Simulation summary

* NiRhPdGa (F-43m): DFT (r2SCAN) volume-normalized absorption cross section of a small nanosphere in water (400–700 nm) 15 μm²/μm³, volume-normalized absorption cross section of a small nanosphere in water (700–1350 nm) 4.8 μm²/μm³